r²SCAN gives AuTi$_{4}$GeN$_{2}$ (P$\bar{6}$m2) a reflectance dip wavelength of 630 nm and a dip reflectance of 51 %.
r²SCAN predicts that Ir$_{2}$TaLi (Fm$\bar{3}$m) has a reflectance dip wavelength of 480 nm and a dip reflectance of 35 %.